Computed values

[r²SCAN] TbPd4Cd3 (space group P4/mmm, no. 123): mean atomic volume = 17.9 Å³ per atom
[r2SCAN+U] KUWO6 (space group P4/nmm, no. 129): calculated direct gap E_g^dir = 2.23 eV
[r²SCAN] RhBe3 (space group P63/mmc, no. 194), non-spin-polarized: crystallographic density D_x = 5.78 g cm⁻³, cohesive energy per atom = 4.67 eV per atom, total DOS at the Fermi energy = 0.27 per eV per atom
[r2SCAN+D4] gallium(III) telluride (Ga2Te3) (space group Cc, no. 9): crystallographic density D_x = 5.53 g cm⁻³, E_hull (compound itself excluded from the hull) = -5 meV/atom [lab value: Ga2Te3 (sphalerite, F-43m): density = 5.75 g/cm³]
[r²SCAN] Ti4MoSi2B (space group Fmmm): mean atomic volume = 14.2 Å³ per atom
[r2SCAN+rVV10] Zn5Te4S (space group I-4m2): crystallographic density D_x = 5.51 g cm⁻³, E_hull (compound itself excluded from the hull) = 35 meV/atom, cohesive energy per atom = 2.74 eV per atom
[r²SCAN] BaSnS3 (space group Pnma, no. 62): total magnetic moment per atom = 0.00 Bohr magnetons per atom
[r²SCAN] manganese sulfide (MnS) (space group I4/mmm, no. 139): calculated direct gap E_g^dir = 2.59 eV
[r²SCAN] TiCoB3 (space group Imma, no. 74): total magnetic moment per atom = 0.01 Bohr magnetons per atom
[r²SCAN] LiTaMoO6 (space group P-421m, no. 113): ΔH_f = -2.57 eV per atom
[GGA-PBE] Gd6FeSb2 (space group P-62m, no. 189): mean atomic volume = 28.0 Å³ per atom
[G₀W₀@r2SCAN] TaBr4F (space group I4/m, no. 87): lowest direct QP gap from one-shot GW starting from r2SCAN = 3.80 eV, G₀W₀/r²SCAN gap difference E_g(direct) − E_g(fundamental) = 0.06 eV